[HISS] Ti4CdC2P (P-6m2), in the Ti4InC2P lattice: DOS within ~0.2 eV of EF = 0.395 states/eV per atom
[PBEsol] RhSn2 (I4/mcm), +3% biaxial strain in the (110) plane, other dimensions held: DOS within ~0.2 eV of EF = 0.439 states/eV per atom, strain energy = 28.23 meV/atom, mean in-plane stress σ∥ (positive = tensile) = 7.166 GPa
[PBEsol] Cu5In (C2/m), biaxial ε∥ = -1.5%, (001) plane: DOS within ~0.2 eV of EF = 0.312 states/eV per atom, strain energy = 4.848 meV/atom, mean in-plane stress σ∥ (positive = tensile) = -4.103 GPa
[PBEsol+SOC] YLaAl4 (F-43m), in the YScAl4 lattice: DOS within ~0.2 eV of EF = 0.647 states/eV per atom